r²SCAN gives monoclinic BaBiSbSe2 (P21/m, No. 11) a volume of 35 Å³ per atom. r²SCAN+rVV10 gives CuZn2FeTe4 (I-42m) a volume of 27 Å³ per atom. r²SCAN predicts that triclinic W2MoO7 (P1, No. 1) has a volume of 12 Å³ per atom. r²SCAN+rVV10 predicts that monoclinic ScIr2O7 (P21/c, No. 14) (NSP calculation) has a volume of 11 Å³ per atom.